Calculated properties

Crystal, System, Theory, Remark, Fermi contact term for ⁶⁹Ga [MHz], ⁶⁹Ga anisotropic hyperfine parameter b (A∥ = a + 2b) [MHz]
GaN (gallium nitride), "F_N-Va_Ga, charge +2, spin 3/2, about Cs symmetry, nucleus: Ga with 4 N at 1.93 to 1.95 Å, 1.94 Å from the atom with the most spin, mean of 2 alike", PBEsol on HSE06 geometries, a state with opposed spins is lower; the ground state is unsure; the isotropic part lacks core polarization, -28.9, -0.59